Simulation summary

* AlGa4P5 (I-4, no. 82), (100) facet, 8.7-Å-thick slab: PET-OMAD-S (machine-learned potential) surface formation energy 1.22 J/m2
* Al3P2As (P3m1, no. 156), (11-20) facet, 5.9-Å-thick slab: PBEsol surface formation energy 0.97 J/m2
* SnHfO4 (I4_1/amd, no. 141): r2SCAN formation energy from the elements -2.56 eV atom⁻¹
* Ag5CuSn2 (P21/m): PBEsol formation energy from the elements -0.02 eV atom⁻¹
* Pb5S4Se (C2/m, no. 12), (010) facet, 6.4-Å-thick slab: PBE ⟨d_NN⟩ 2.746 Å, separation of the film's two opposite outermost atomic planes 4.436 Å, min. internuclear distance 2.546 Å
* TiVO4 (Cmmm): PBEsol lattice parameter along the a axis 6.440 Å, b 6.501 Å, cell parameter along the c axis 2.875 Å
* In3GaBr3 (Pm-3m), Ge substituting for Ga, 1 in 4: LDA substitution energy E_sub -0.16 eV
* Li2GeSe2S (Cc, no. 9): AM05 calculated band-gap energy 1.70 eV
* L10 FeNi (P4/mmm, no. 123), (101) facet, 16.5-Å-thick slab: EAM (force field) surface formation energy 1.76 J/m2
* GaAlNAs (R3m), neutral Al vacancy, 28-atom cell: PBE density of electronic states g(E) within roughly 0.4 eV on either side of the Fermi level 0.148 states/eV per atom
* GeSi2 (P3m1, no. 156), Si-site Ga (GaSi) (next to 3 Ge and 1 Si), substitution level 1/16: PBEsol calculated largest energy gap near the Fermi level 0.282 eV, calculated occupied-unoccupied gap 0.000 eV
* AgBa2Sb (Fm-3m, no. 225), Ag-site Cd (CdAg), substitution level 1/8: r2SCAN lattice parameter along the a axis 8.347 Å, average bond length at the dopant site (8 nearest neighbors) 3.682 Å, relative change in mean atomic volume 0.619 %